DFT (PBEsol) run on PtSeTe (P3m1), Br substituting for Se, 1 in 9 finished: density of electronic states g(E) within roughly 0.4 eV on either side of the Fermi level = 0.352 states/eV per atom
DFT-LDA run on rhombohedral RuIr₂NiAl₄ (R3̄m), Fe_Al (next to 4 Ir, 1 Ni and 3 Ru), x_Fe = 25% finished: density of electronic states g(E) within roughly 0.4 eV on either side of the Fermi level = 0.592 states/eV per atom, spin polarization near the Fermi level = -26.56 %, net spin magnetization integrated over the cell = 3.769 μ_B, maximum site-projected spin moment = 2.775 μ_B
r2SCAN meta-GGA run on orthorhombic Co₇Cu₃ (Amm2), Ni_Co (site 6 of 7), x_Ni = 7.14% finished: density of electronic states g(E) within roughly 0.4 eV on either side of the Fermi level = 0.727 states/eV per atom, spin polarization near the Fermi level = -61.51 %, net spin magnetization integrated over the cell = 23.64 μ_B, maximum site-projected spin moment = 1.930 μ_B
DFT-LDA run on monoclinic AuAg₉InSn (Pm) finished: density of electronic states g(E) within roughly 0.4 eV on either side of the Fermi level = 0.286 states/eV per atom
revTPSS run on BaSrHgBi2 (Ima2) finished: density of electronic states g(E) within roughly 0.4 eV on either side of the Fermi level = 0.233 states/eV per atom
RPBE run on tetragonal LaAuSb₂ (P4/nmm), Y_La, x_Y = 12.5% finished: density of electronic states g(E) within roughly 0.4 eV on either side of the Fermi level = 0.294 states/eV per atom
DFT (PBE) run on cubic trinickel silicide (Pm3̄m), Bᵢ (q = 0), 32-atom host supercell finished: density of electronic states g(E) within roughly 0.4 eV on either side of the Fermi level = 0.479 states/eV per atom
r2SCAN meta-GGA run on monoclinic TaNb₃PN₃ (Pm), P_N (q = 0) (site 1 of 3), 32-atom host supercell (remark: doubtful: the average over energy may be far from the value at the Fermi level itself, and can even change the other way) finished: density of electronic states g(E) within roughly 0.4 eV on either side of the Fermi level = 0.129 states/eV per atom
r2SCAN+rVV10 run on Au2PbP2 (Cmcm), Sn substituting for P, 1 in 12 finished: density of electronic states g(E) within roughly 0.4 eV on either side of the Fermi level = 0.317 states/eV per atom
DFT (PBEsol) run on HfNbN2 (P3m1), neutral N vacancy, 36-atom cell finished: density of electronic states g(E) within roughly 0.4 eV on either side of the Fermi level = 0.364 states/eV per atom
DFT-LDA run on beta-Ti₃Au (Pm3̄n), Ag_Au, on 1 of 8 sublattice sites finished: density of electronic states g(E) within roughly 0.4 eV on either side of the Fermi level = 1.169 states/eV per atom
revPBE run on tungsten, Mo_W, on 1 of 32 sublattice sites finished: density of electronic states g(E) within roughly 0.4 eV on either side of the Fermi level = 0.458 states/eV per atom
RPBE run on trigonal GeSi₃C₃Sn (P3m1), V_Si (q = 0) (next to 4 C), 32-atom host supercell finished: density of electronic states g(E) within roughly 0.4 eV on either side of the Fermi level = 0.162 states/eV per atom
DFT (PBE) run on hexagonal W₂Mo₃N₅ (P6̄m2) finished: density of electronic states g(E) within roughly 0.4 eV on either side of the Fermi level = 0.557 states/eV per atom
r2SCAN meta-GGA run on Hf2AlRu3 (P-3m1) finished: density of electronic states g(E) within roughly 0.4 eV on either side of the Fermi level = 0.388 states/eV per atom, mixing enthalpy with respect to Pm3̄m HfRu and Pm3̄m AlRu = -35.80 meV/atom
r2SCAN meta-GGA run on B2 ZrOs finished: density of electronic states g(E) within roughly 0.4 eV on either side of the Fermi level = 0.190 states/eV per atom
DFT (PBEsol) run on monoclinic NiAl₇ (C2/m), Hᵢ (q = 0), 32-atom host supercell finished: density of electronic states g(E) within roughly 0.4 eV on either side of the Fermi level = 0.353 states/eV per atom
DFT (PBEsol) run on HfMo2 (Fd-3m), neutral Hf vacancy, 24-atom cell finished: density of electronic states g(E) within roughly 0.4 eV on either side of the Fermi level = 0.770 states/eV per atom
DFT (PBE) run on tetragonal ZrNbO₄ (P4̄m2), Hf_Zr, on 1 of 4 sublattice sites (remark: doubtful) finished: density of electronic states g(E) within roughly 0.4 eV on either side of the Fermi level = 0.512 states/eV per atom
DFT (PBE) run on AuBe5-type LuCu₅, V_Cu (q = 0) (6-fold site), 24-atom host supercell finished: density of electronic states g(E) within roughly 0.4 eV on either side of the Fermi level = 0.481 states/eV per atom
rev-vdW-DF2 run on rhombohedral HfZrCN (R3m) finished: density of electronic states g(E) within roughly 0.4 eV on either side of the Fermi level = 0.242 states/eV per atom
DFT (PBEsol) run on HfNbAlC (P-3m1), Sc substituting for Hf, 25% Sc finished: density of electronic states g(E) within roughly 0.4 eV on either side of the Fermi level = 0.403 states/eV per atom
PW91 run on IrAl5Cu (P-6m2), Au substituting for Al (site 6 of 6), 3.33% Au finished: density of electronic states g(E) within roughly 0.4 eV on either side of the Fermi level = 0.371 states/eV per atom
DFT (PBEsol) run on monoclinic NbW₂MoSi₈ (P2/m) finished: density of electronic states g(E) within roughly 0.4 eV on either side of the Fermi level = 0.206 states/eV per atom
LDA (VWN) run on trigonal TiTa₂NbCo₈ (P3m1) finished: density of electronic states g(E) within roughly 0.4 eV on either side of the Fermi level = 1.425 states/eV per atom, spin polarization near the Fermi level = -4.21 %, maximum site-projected spin moment = 0.328 μ_B
DFT (PBE) run on tetragonal LaCu₂Ge₂ (I4/mmm), Al_Ge, on 1 of 10 sublattice sites finished: density of electronic states g(E) within roughly 0.4 eV on either side of the Fermi level = 0.310 states/eV per atom
DFT (PBE) run on tetragonal NbSiAs (P4/nmm), Ge_Si, on 1 of 8 sublattice sites finished: density of electronic states g(E) within roughly 0.4 eV on either side of the Fermi level = 0.236 states/eV per atom
DFT (PBE) run on rhombohedral Au₂In₃Sn (R3m), Bi_Sn, on 1 of 4 sublattice sites finished: density of electronic states g(E) within roughly 0.4 eV on either side of the Fermi level = 0.358 states/eV per atom
DFT (PBEsol) run on hexagonal Ag₃Cu₂In (P6̄m2), Pd_Ag (next to 12 Ag), on 1 of 12 sublattice sites finished: density of electronic states g(E) within roughly 0.4 eV on either side of the Fermi level = 0.280 states/eV per atom
vdW-DF run on tetragonal chromium nitride (I4/mmm), C_N, on 1 of 16 sublattice sites (remark: doubtful) finished: density of electronic states g(E) within roughly 0.4 eV on either side of the Fermi level = 0.519 states/eV per atom, spin polarization near the Fermi level = -8.10 %
rVV10 run on hexagonal iron telluride (112̄0), slab thickness = 8.0 Å finished: density of electronic states g(E) within roughly 0.4 eV on either side of the Fermi level = 1.166 states/eV per atom, spin polarization near the Fermi level = -37.54 %, maximum site-projected spin moment = 1.828 μ_B
revPBE run on orthorhombic PdNiGeSi (Pmm2) finished: density of electronic states g(E) within roughly 0.4 eV on either side of the Fermi level = 0.297 states/eV per atom